Simulation summary

Within hybrid DFT (HSE06), Y2Ni5Si2 [P4/mmm] is found to have a calculated band gap of 0.00 eV.

calcium metavanadate [C2/m] (+2.4% equibiaxial strain in (001), other strain components zero) was studied in DD-r2SCANH, where its calculated band gap equals 5.51 eV.

Within hybrid DFT (HSE06), ZrTi2N3 [I4/mmm] ([110] axis strained uniaxially by -0.75%) is found to have a calculated band gap of 0.00 eV.

TiHf2NbO8 [C222] was studied in HSEsol, where its calculated band gap equals 1.40 eV.

Within DFT (LDA), HfPtVS6 [P312] is found to have a calculated band gap of 0.00 eV.

Zr2InN MAX phase was studied in DFT-PBEsol, where its calculated band gap equals 0.00 eV.

Within r2SCAN+rVV10, Pb2CdO2I2 [C2/m] is found to have a calculated band gap of 2.54 eV.

Within HSE06+D3(BJ), C4H9N7 [P21/m] (under 2 GPa pressure) is found to have a calculated band gap of 6.32 eV.

MoNbS4 [Pmma] was studied in HSE06+D3(BJ), where its calculated band gap equals 0.00 eV.

AlB4Sb3P2 [Fmm2] was studied in hybrid DFT (HSE06), where its calculated band gap equals 0.00 eV.

ZrScZn4 [P63mc] was studied in hybrid DFT (HSE06), where its calculated band gap equals 0.00 eV.

monoclinic benzene (C6H6) (under 4 GPa pressure) was studied in non-SCC DFTB+LJ (tight binding), where its calculated band gap equals 5.34 eV.

SrCaTi2O6 [P4/mmm] (on the lattice of SrCaHf2O6) was studied in DFT (LDA), where its calculated band gap equals 1.50 eV.

In experiments on YScO3 (phase not stated), the band gap is 5.8 eV (film, co-sputtered on Ge). Within evGW0@r2SCAN, perovskite yttrium orthoscandate ([001] axis strained uniaxially by -1%) is found to have a calculated band gap of 7.17 eV.

Within hybrid DFT (HSE06), Be2HgZn2Se5 [R3m] ([11-20] axis strained uniaxially by +0.75%) is found to have a calculated band gap of 1.54 eV.

Within r2SCAN+D3(BJ)-ATM, carbon dioxide-III [Cmce] is found to have a calculated band gap of 7.29 eV.

LiPt4PdSb [P4/mmm] was studied in HSE12s, where its calculated band gap equals 0.00 eV.

Cr2MoVN4 [P-6m2] (ordered P-6m2 structure with 18% unlike-atom pairs) was studied in DFT (r2SCAN), where its calculated band gap equals 0.00 eV.

Within r2SCAN+D3(BJ), CH4N2Te [P21212] (at 0.5 GPa) is found to have a calculated band gap of 2.25 eV.

Within GW (G0W0@PBEsol), WMoAs2Br2 [P3m1] is found to have a calculated band gap of 0.83 eV.

BiSeO [I4/mmm] was studied in hybrid DFT (HSE06), where its calculated band gap equals 1.09 eV.

Measurements on V (phase not stated) find a band gap of 0 eV (metallic, no gap). Within DFT (r2SCAN), vanadium metal [Pm-3n] is found to have a calculated band gap of 0.00 eV.

MoIrSi [Pnma] was studied in hybrid DFT (HSE06), where its calculated band gap equals 0.00 eV.

Within DFT (r2SCAN), Co4PtPd2Ni3 [P4mm] (at 20 GPa) is found to have a calculated band gap of 0.00 eV.